First-principles data

elementary step SiI3CH2CHCH2* → CH2CHCH2* + SiI3* over (Ni,Si)-terminated NiSi(010) indexed with b < a < c by optB88-vdW//rev-vdW-DF2 (remark: the same calculation in rev-vdW-DF2 missed its lab check; only an estimate, as no saddle converged) → activation energy from the adsorbed reactant 0.66 eV, Ea,app (from the gas-phase reactant) -1.67 eV
m-HfO2, Ti replacing Hf complexed with an O vacancy, at the O site with 4 Hf neighbors (average distance 2.20 Å), spin moment 1 μB in the -1 charge state and 2 μB in the -2 charge state by DD-r2SCAN (remark: such values missed their lab check) → vertical emission energy for recombination of a conduction band electron with the defect in charge state -1 0.18 eV, vertical absorption energy for exciting an electron from the defect at charge -2 to the conduction band 1.87 eV
(101) facet of anatase TiO2, fluorinated with 10.3 F per nm², reaction Ti* + NH3(g) → Ti(NH3)* at a top Ti atom (originally bonded to 4 O and 2 F), lateral cell area of 1.16 nm² by ωB97M-V//r2SCAN+rVV10 (remark: not checked against measurements) → ligand uptake energy (negative = exothermic) -0.70 eV
Hf at the Rh(111)/TiN(111) coincidence interface with Ti-terminated TiN, solute coverage 1 atom per 1.00 nm², 16:13 coincidence cell, 13.9° rotation, TiN strained -0.4% and -0.4% by r²SCAN (remark: this method missed its lab check; an idealized interface, with no sites tried inside the TiN; the conductor would break within itself first) → Rice-Wang ΔW_sep per solute, solute retained on the cleaved TiN surface (< 0 embrittling) 3.74 eV, ΔW_sep (solute on the TiN fracture surface) 0.60 J/m^2